Simulation summary

Within RPBE on r2SCAN geometries, one impact of a neutral 75 eV Ar atom on bare Mo(110) (incident along the normal, aimed at a point 0.1 Å from the highest Mo atom, on a line that passes 0.10 Å from Mo at the top and 1.47 Å from Mo 2.1 Å below the top, slab at 0 K) (remark: not checked against measurements; a longer run might end differently; not converged with the k-mesh; one trajectory, not a mean) is found to have an energy of the relaxed post-impact slab and all outgoing species at rest, relative to the initial slab plus the isolated projectile of 2.81 eV.
Within RPBE//rev-vdW-DF2, the reaction Ir(C2H4)(acac)* → Ir(acac)* + C2H4* on Ir(100) (acac: acetylacetonate) (remark: this method puts whole depositions too far uphill) is found to have a ΔE_rxn (species adsorbed separately) of 0.18 eV.